Simulation summary

compound & system & functional & remark & (+4/0) charge transition level above the a-La₂O₃ VBM [eV] \\
\hline
defect complex V_O + 2 H near the heterointerface of an amorphous La₂O₃ film on amorphous SiO₂ & 6.0 Å into the amorphous SiO2 from interface 1 & HSE06 & one site in one model; the passivant doesn't stay bonded at the defect; includes a wider rearrangement of the stack; an unsure charge correction; this method missed its lab check & 0.86 \\